Computed values

rhombohedral RbNa2Au3Bi2 (space group #166); DFT (PBEsol); G_VRH: 14.46 GPa; Young's modulus (Voigt–Reuss–Hill average): 36.65 GPa; stiffness matrix element C11: 49.50 GPa; stiffness matrix element C12: 25.89 GPa; stiffness matrix element C13: 16.95 GPa; stiffness matrix element C33: 29.85 GPa
rhombohedral Ag2Cu3 (space group #166); r2SCAN+D4; DOS within ~0.2 eV of EF: 0.275 states/eV per atom